First-principles data

[DFT (r2SCAN)] Ba3CaIr2O9 in P-3m1: shear modulus G = 77.3 GPa, modulus of elasticity = 196 GPa, Poisson's ratio = 0.27, ρ = 7.73 g cm⁻³, bulk modulus = 142 GPa, universal anisotropy index (5G_V/GR + KV/KR − 6) = 0.16
[DFT (r2SCAN)] PtCoP in #129: E_form = -0.42 eV atom⁻¹